DFT results

Within DFT (r2SCAN), cubic FeMnTi2 in Fm-3m, No. 225 is found to have a net moment of 0.48 μB/atom. Within DFT (r2SCAN), tetragonal W16Nb4Ta14CsS4 in P4/mmm, No. 123 is found to have a net moment of 0.00 μB/atom. Within DFT (r2SCAN), cubic Cs3Ge8Si15 in Pm-3n, No. 223 is found to have a net moment of 0.00 μB/atom. Within DFT (r2SCAN), trigonal PaTh2La2Na in P-3m1, No. 164 is found to have a net moment of 0.00 μB/atom. Within DFT (r2SCAN), cubic K4PO5H in P213, No. 198 is found to have a net moment of 0.00 μB/atom. Within HSE06+D3, monoclinic W3O12S in P21/c, No. 14 is found to have a net moment of 0.00 μB/atom. Within DFT (r2SCAN), trigonal Sn6Ir5Rh2Po2 in P-3m1, No. 164 is found to have a net moment of 0.00 μB/atom. Within r2SCANh, triclinic TaTi8Si15O47N in P1, No. 1 is found to have a net moment of 0.00 μB/atom. orthorhombic Hf3UC4 in Cmmm, No. 65 was studied in DFT (r2SCAN), where its net moment equals 0.00 μB/atom. Li4Pb in I4/m was studied in r2SCAN+rVV10, where its net moment equals 0.00 μB/atom. Within DFT (r2SCAN), YVO4 in I41/amd is found to have a net moment of 0.00 μB/atom. Within r2SCAN+rVV10, rhombohedral InCd3SbTe3 in R3m, No. 160 is found to have a net moment of 0.00 μB/atom.